Calculated properties

Task: estimate the HSE12 result for a (0 0 1)-oriented surface of IrNi2 in I4/mmm (20.6 Å film) (remark: doubtful: it includes the strain energy of another functional's geometry).
Answer: surface energy 2.3 J/m²

Q: What does PBEsol+D3(BJ) give for a (11-20)-oriented surface of Cd2HgS3 in P3m1 (6.2 Å film)?
A: The electron affinity is 3.9 eV.

Task: estimate the DFT (LDA) result for the (100) surface of BaAu2Sn2 in P4/nmm (7.1 Å film).
Answer: work function 3.7 eV

Q: What does SevenNet-l3i5 (machine-learned potential) give for the (101) surface of VCr4Al in P4/mmm (5.5 Å film)?
A: The surface energy is 2.8 J/m².

Task: estimate the PBEsol+DMFT result for a neutral hydrogen interstitial defect in WPt6Ni in P4/mmm (32-atom cell).
Answer: largest lasting moment of a d shell in the paramagnet 0.760 μB and largest instantaneous moment of a d shell 1.038 μB

Task: estimate the r²SCAN+SOC result for scandium substituting for zirconium in ZrTa3C4 in Pmmm (1 in 4).
Answer: substitution energy -0.2 eV

Task: estimate the DFT (LDA) result for AgInSTe in Cc (remark: doubtful: it includes the strain energy of another functional's geometry).
Answer: formation energy -0.3 eV per atom

Q: What does DFT (r2SCAN) give for a (0001)-oriented surface of TaCo3 in P63/mmc (6.2 Å film)?
A: The density of states within about 0.2 eV of the Fermi level is 0.875 states/eV per atom, the spin polarisation near the Fermi level is -74.54 % and the largest spin moment on one atom is 1.337 μB.

Task: estimate the DFT (r2SCAN) result for a (1 1 0)-oriented surface of Ge5Te6 in C2/m (11.6 Å film).
Answer: electron affinity 4.5 eV

Q: What does DFT (r2SCAN) give for a (10-11)-oriented surface of Ta12Cr in R-3m (13.8 Å film)?
A: The surface energy is 2.6 J/m².

Q: What does DFT (PBEsol) give for a neutral aluminum monovacancy (next to 4 Ag and 8 Al) in AgAl in C2/m (24-atom cell, Ag-rich)?
A: The formation energy is 0.8 eV.

Task: estimate the MS0 result for Bi2Sb6Te9S3 in Pm (remark: doubtful: it includes the strain energy of another functional's geometry).
Answer: energy of mixing from BiSb3S6 and BiSb3Te6 in the P21/m structure 12.98 meV/atom

Task: estimate the DFT (PBEsol) result for germanium (Ge) in P43212.
Answer: lattice constant a 5.925 Å
When it is measured, a = 5.93, c = 6.98 Å (γ-Ge, tetragonal, decompressed from β-Ge).

Task: estimate the DFT (r2SCAN) result for Cd8Te3Se4S in P3m1.
Answer: volume 31 Å³ per atom

Task: estimate the DFT (PBEsol) result for calcium nitride (Ca3N2) in P-3m1.
Answer: volume 17 Å³ per atom

Q: What does hybrid DFT (HSE06) give for a (11-20)-oriented surface of Ti4SnC2P in P-6m2 (7.9 Å film) (remark: doubtful: it includes the strain energy of another functional's geometry)?
A: The surface energy is 2.3 J/m².